formula & symmetry & theory & mean distance from the Ag site to its 6 nearest neighbours [Å] \\
\hline
monoclinic Ag2BiSbSe4 & P2/m & hybrid DFT (HSE06) & 2.888 \\
monoclinic Ag2AsBa4P & P2/m & DFT (r2SCAN) & 3.597 \\
monoclinic AgAl2PdTa2 & C2/m & DFT (r2SCAN) & 2.570 \\
monoclinic Ag2La2N3O & Pm & DFT (PBEsol) & 2.431 \\